Calculated properties

| compound | system | theory | remark | length of the hop over the barrier [Å] | largest net move of an atom of the glass in the hop over the barrier [Å] | barrier of that single hop from its shallower side (at coarser settings) [eV] | barrier of that single hop from its deeper side (at coarser settings) [eV] |
|---|---|---|---|---|---|---|---|
| SiO2 in the amorphous state | one Kr atom, at one cell's bottleneck, in a ring of 9 Si and 9 O atoms, centred 2.58 Å from the nearest atom of the undisturbed glass, closest contact Kr to O 2.84 Å | r2SCAN+rVV10 | a learned potential made the glass | 6.7 | 0.2 | 0.17 | 0.63 |